First-principles data

We ran r²SCAN+rVV10 on the ligand transfer F* + AlCl(CH3)2 → Cl* + AlF(CH3)2, which hands Cl to a top Hf atom (originally bonded to 6 F) on HfF4(100) (1.52 nm² cell) and found that its length of the new Cl-Hf bond in the product is 2.30 Å.